Calculated properties

HISS gives tin-site titanium (Ti_{Sn}) in AgCuZnSnTe₄ (#82) (1-in-4 replacement) a theoretical largest spacing between adjacent energy levels near the Fermi level of 1.148 eV and a theoretical ε(lowest unoccupied) − ε(highest occupied) of 1.148 eV. GGA-PBEsol gives a neutral scandium-on-silver antisite (Sc_{Ag}) in Sc₄Pd₂AuAg (#166) (32-atom simulation cell) an electronic density of states near the Fermi level (within about 0.4 eV) of 0.941 states/eV per atom. r²SCAN gives cadmium-site vanadium in wurtzite CdTe (#186) (1-in-18 replacement) (remark: doubtful: the run may have ended in a false, metastable or unconverged electronic or spin state) a doped-site bond distance d_avg, averaged over the 4 nearest neighbours of 2.741 angstrom. r²SCAN gives gold-site palladium (Pd_{Au}) in Y₃Au₂Al₃ (#157) (1-in-6 replacement) a cell length a of 7.245 angstrom, a lattice constant c of 3.921 angstrom, a doped-site bond distance d_avg, averaged over the 9 nearest neighbours of 2.898 angstrom and a change in average atomic volume of -0.646 %. r²SCAN predicts that La₃Ni₃Au₃Sn₅Sb (#1) (near pair) has an electronic density of states near the Fermi level (within about 0.4 eV) of 0.397 states/eV per atom. HSE gives Ga8PAs5Sb2 (Pmm2) a theoretical largest spacing between adjacent energy levels near the Fermi level of 1.022 eV and a theoretical ε(lowest unoccupied) − ε(highest occupied) of 1.022 eV. HSE predicts that the (11-20) surface of SrHgPb (P63mc) (10.0 Å film) has a theoretical minimum direct energy gap of 0.199 eV. r²SCAN gives a neutral copper-on-platinum antisite (Cu_{Pt}) (site 3 of 3) in Pt₅Cu₇ (#12) (36-atom simulation cell) an electronic density of states near the Fermi level (within about 0.4 eV) of 0.556 states/eV per atom. LDA gives arsenic-site ruthenium (Ru_{As}) (6-fold site) in As₂Se₃ (#12) (1-in-12 replacement) (remark: doubtful: it includes the strain energy of another functional's geometry) a substitutional energy of -0.06 eV. r²SCAN predicts that the (100) facet of YFe₂BSi (#107) (thickness t = 3.7 Å) (remark: doubtful) has a spin polarisation near the Fermi level of -7.44 %. GGA-PBEsol predicts that the (010) facet of Ag₂In (#62) (thickness t = 4.2 Å) (remark: doubtful) has an electronic density of states near the Fermi level (within about 0.2 eV) of 0.283 states/eV per atom. PET-OMAD-S (machine-learned potential) predicts that the (11-20) surface of Be2Hf (P6/mmm) (3.8 Å film) has a γ_surf of 2.41 J m-2. r²SCAN predicts that tungsten-site iron (Fe_{W}) in Zr₂W₂C₃ (#166) (1-in-8 replacement) has an electronic density of states near the Fermi level (within about 0.4 eV) of 0.295 states/eV per atom, a spin polarisation near the Fermi level of -7.98 %, a net magnetic moment of the simulation cell (spin only) of 2.664 μB and a maximum site-projected spin moment of 2.609 μB. r2SCAN+rVV10 predicts that strontium-site sodium (Na_{Sr}) in layered perovskite Sr₂RuO₄ (#139) (1-in-10 replacement) has a substitutional energy of 3.32 eV. HSE gives Sr2Mo3WS12 (C2) (remark: doubtful: it includes the strain energy of another functional's geometry) an excess enthalpy over a mechanical mixture of C2/m SrW₂S₆ and C2/m SrMo₂S₆ of -1.195 meV/atom. WC predicts that Nb₂Mo (#139) has an electronic density of states near the Fermi level (within about 0.2 eV) of 0.918 states/eV per atom and an average Fermi velocity of 5.232 10⁵ m/s. GGA-PBEsol predicts that MgSc₂Ni (#123) has a θD from elastic constants of 340.7 K. r²SCAN gives the (100) facet of perovskite MnTiO₃ (thickness t = 10.6 Å) (remark: not the ground state) a mean nearest-neighbour distance of 1.919 angstrom, a film thickness t from the outermost nuclear positions of 9.948 angstrom and a shortest interatomic contact of 1.799 angstrom. PBEsol+D3(BJ) gives a freestanding sheet of GeSeTe (#12) (2 layers thick) a work function φ of 4.66 eV. BEEF-vdW predicts that calcium-site lanthanum (La_{Ca}) in CaCo₅ (#191) (1-in-6 replacement) (remark: doubtful: it includes the strain energy of another functional's geometry) has a substitutional energy of -0.72 eV. HSE03 predicts that the (001) facet of Ta₃Au₂ (#139) (thickness t = 7.6 Å) has a theoretical energy band gap of 0.00 eV. rVV10 predicts that TiNbZn₄ (#216) has an electronic density of states near the Fermi level (within about 0.4 eV) of 0.983 states/eV per atom. r²SCAN predicts that SnGeSb₄Te₈ (#12) has a directional harmonic mean hole mass ⟨1/mh*⟩⁻¹ of 0.083 m₀. GGA-PBEsol gives CaIrGa₄ (#51) a θD from elastic constants of 312.0 K.